HSE06+D3(BJ) predicts that a free-standing 2D crystal of ordered WSe1.5Te0.5 (P2/m) (number of layers: 1) has an electron effective mass of 0.35 m_e.
DFT-LDA predicts that a free-standing 2D crystal of ZrBrCl (P21/m) (number of layers: 1) (remark: doubtful) has an electron effective mass of 0.55 m_e.
vdW-DF-C09 predicts that Bi2SeSCl2 (Pmc21) (remark: doubtful: it relaxed to a cell whose proportions differ from the given one's by over 8%) has an electron effective mass of 0.36 m_e.
SG4 predicts that BaSn2Te3 (P-1) (remark: doubtful) has an electron effective mass of 0.15 m_e.
TASK predicts that ordered Hf0.5Zr0.5S3 (Pm) has an electron effective mass of 0.76 m_e.
GGA-PBEsol predicts that BiAs3Se6 (P21/m) has an electron effective mass of 0.14 m_e.
WC gives MgIn2S2Te2 (C2) an electron effective mass of 0.17 m_e.
GGA-PBEsol predicts that Sc5As3Se3 (Pmm2) (remark: doubtful) has an electron effective mass of 1.48 m_e.
HLE17 gives Fr2NiH4 (I4/mmm) an electron effective mass of 0.61 m_e.
GGA-PBEsol predicts that ordered Cd0.8Zn0.2Se0.8Te0.2 (C2) has an electron effective mass of 0.05 m_e.
r2SCAN+D4 predicts that ordered Sb2Se0.5Te2.5 (P2/m) (remark: doubtful: the gap is so narrow that the bands may be inverted) has an electron effective mass of 0.10 m_e.
r2SCAN+D3(BJ) gives TeSe2 (C2) an electron effective mass of 0.15 m_e.
r²SCAN gives Cd2SnS4 (I-4) an electron effective mass of 0.22 m_e.
r²SCAN predicts that Cs2CdGeS3O (P1) has an electron effective mass of 0.44 m_e.
vdW-DF3-opt2 predicts that SbH4I (P4/nmm) has an electron effective mass of 0.56 m_e.
rev-vdW-DF2 gives ordered GeS0.5Se0.5 (P21/c) an electron effective mass of 0.26 m_e.
TASK gives Al4Ga2AsP5 (P1) (remark: doubtful) an electron effective mass of 0.36 m_e.
EV93 predicts that LiTaIrAl (F-43m) has an electron effective mass of 0.36 m_e.
GGA-PBEsol predicts that CaCdPH (P63mc) has an electron effective mass of 0.44 m_e.
GGA-PBEsol predicts that Cr2Cu2SbS6 (C2/m) (remark: doubtful) has an electron effective mass of 0.61 m_e.
HSE03 gives a free-standing 2D crystal of SbAt3 (R-3) (3-layer slab) an electron effective mass of 0.22 m_e.
TASK gives ordered MoSSe0.5Te0.5 (Pm) an electron effective mass of 0.71 m_e.
r2SCAN+D3(BJ) gives a free-standing 2D crystal of ZrSSe (Pmn21) (3-layer slab) an electron effective mass of 0.71 m_e.
GGA-PBEsol gives KNa2YCl6 (R3) (remark: doubtful) an electron effective mass of 4.88 m_e.